First-principles data

r2SCAN+rVV10 with spin–orbit coupling gives vanadium on Mo's site in free-standing monolayer MoSi2N4 (remark: such values missed their lab check) a (-/0) defect level above the top of the valence band of 0.52 eV, a (-/0) defect level below the bottom of the conduction band of 1.38 eV and an ε(0/-1) − E_vac of -4.95 eV. PBEsol on HSE06 geometries gives N on O's site next to Sb on Sn's site in rutile SnO2 [P42/mnm] (charge +1, spin 1/2, about Cs symmetry, nucleus: N with 1 Sb at 2.07 Å and 2 Sn at 2.14 Å, part of the defect and with the most spin) a ¹⁴N Fermi contact hyperfine constant of 23.0 MHz, a ¹⁴N anisotropic hyperfine constant b (A∥ = a + 2b) of 36.8 MHz, a C_Q(¹⁴N) of 3.09 MHz and a spin-up minus spin-down electron count in the atom's Voronoi cell of 0.828 electrons.